DFT results

At the DFT (r2SCAN) level, SrMg2RhGa (P4/mmm, no. 123) shows a formation energy of -0.40 eV atom⁻¹.

According to DFT (r2SCAN), ZrRh2Ir (P4/mmm, no. 123) has a formation energy of -0.76 eV atom⁻¹.

According to r2SCAN+U, Li2TlCeBr6 (R3, no. 146) has a formation energy of -1.76 eV atom⁻¹.

At the DFT (r2SCAN) level, CuTiSnS4 (Imma, no. 74) shows a formation energy of -0.89 eV atom⁻¹.

According to r2SCAN+rVV10, La4RhPS2 (P2/m) has a formation energy of -1.82 eV atom⁻¹.

According to r2SCAN+U, TlUF6 (Fm-3m, no. 225) has a formation energy of -3.33 eV atom⁻¹.

At the r2SCAN+rVV10 level, Sr2CaGaO (P4/mmm, no. 123) shows a formation energy of -1.45 eV atom⁻¹.

At the DFT (r2SCAN) level, Sr2Au3Sn (Pmm2) shows a formation energy of -0.77 eV atom⁻¹.

According to DFT (r2SCAN), Ag3Bi7S12 (C2/m, no. 12) has a formation energy of -0.37 eV atom⁻¹.

According to DFT (r2SCAN), Ti6Ir5Zn (C2/m, no. 12) has a formation energy of -0.85 eV atom⁻¹.

According to r2SCAN+U, Na2Ni2B12O21 (C2/c, no. 15) has a formation energy of -2.52 eV atom⁻¹.

At the DFT (r2SCAN) level, Sr2Mg6Al (C2/m, no. 12) shows a formation energy of -0.05 eV atom⁻¹.